Simulation summary

Task: estimate the r²SCAN+D4 result for ordered LiTlS0.5TeSe0.5 in C2.
Answer: mh* (harmonic average over directions) 0.335 m0